Ge2SiC (space group P-6m2) by rev-vdW-DF2 (remark: doubtful) => electronic DOS in a window of about ±0.2 eV centered on the Fermi energy 0.185 states/eV per atom
AlGaN3Sc (space group P3m1) by DFT-PBEsol => volumetric mass density 5.266 g/cc, nearest-neighbor distance averaged over all atoms 2.106 Å, length of lattice vector a 3.023 Å, c 7.320 Å, mean Al-site bond distance (CN = 6) 2.080 Å
HfZr2SnO8 (space group Pmm2) by DFT-PBE => calculated minimum direct energy gap 2.436 eV
Ga2S2Se (space group Imm2), +2.4% biaxial strain in the (100) plane by DFT-PBE => volume per atom 25 Å^3/atom
AgAuPb2 (space group Fm-3m) by DFT-PBE => compression modulus 58 GPa
rock salt CsF (space group Fm-3m), at 4 GPa by HSE06@PBE => calculated minimum direct energy gap 7.479 eV
PbSnTe3Zn (space group P3m1) by DFT-PBEsol (remark: doubtful: it includes the strain energy of another functional's geometry) => ΔEf -0.2 eV atom⁻¹
InScZnO4 (space group R3m) by DFT-PBEsol => harmonic average of the effective mass of holes over crystal directions 1.814 m_e
Ag2CoNi3Sn2 (space group Pm) by DFT-PBE => ΔEf 0.1 eV atom⁻¹
ordered Sn0.25Ge0.125Si0.625 (space group Cm), -1% uniaxial strain along [100] by DFT-PBE => volume per atom 24 Å^3/atom
CaS4Sc2 (space group I41/amd), on the lattice of Lu2CaS4 by PW91 => calculated bandgap energy 2.0 eV
ordered AlSe0.5S0.5, ultrathin sheet by DFT-PBE => ΔEf -0.8 eV atom⁻¹
β-N4Si3 (space group P63/m) by DFT-r2SCAN => calculated bandgap energy 5.0 eV [lab value: N4Si3 (amorphous): band gap 5.0 eV (298 K)]
VOCl (space group Pmmn) by DFT-HSE06 => magnetic moment per atom 0.7 μB per atom
ordered Sn0.3Si0.7 (space group Imm2) by DFT-PBEsol => volumetric mass density 3.841 g/cc, nearest-neighbor distance averaged over all atoms 2.428 Å, length of lattice vector a 4.069 Å, length of lattice vector b 20.33 Å, c 5.776 Å, mean Sn-site bond distance (CN = 4) 2.576 Å
Fe3Pd (space group Cmmm), at 3 GPa by LAK => electronic DOS in a window of about ±0.2 eV centered on the Fermi energy 0.600 states/eV per atom, ⟨vF⟩ 4.750 10⁵ m/s, spin polarization ratio near the Fermi energy -60.33 %, highest spin magnetic moment among all atomic sites 3.025 μB
NiTiO2Br2, sheet by HSEsol => highest spin magnetic moment among all atomic sites 1.615 μB
AgI3KNa (space group Pmm2) by HSE06@PBE => calculated bandgap energy 3.4 eV
B2Te5 (space group I4/m) by DFT-PBE => ΔEf 0.2 eV atom⁻¹
AlGa2N4Sc (space group P3m1), +2.4% biaxial strain in the (0001) plane by PET-OMat-S (machine-learned potential) => volume per atom 13 Å^3/atom
Ta4WHfC6 (space group P3m1) by DFT-PBEsol => electronic DOS in a window of about ±0.4 eV centered on the Fermi energy 0.318 states/eV per atom
fcc Fe (space group Fm-3m) by MACE-MPA-0 (machine-learned potential) (remark: not the ground state) => compression modulus 63 GPa [lab value: bulk modulus 127 GPa (fcc, zero-pressure term of linear pressure fit, synchrotron X-ray diffraction)]
ordered Nb0.5Ta0.5N (space group P-3m1) by DFT-PBE => elastic Debye temperature θD 611.4 K
HfO6PbTi2 (space group R32) by DFT-HSE06 => highest spin magnetic moment among all atomic sites 0.637 μB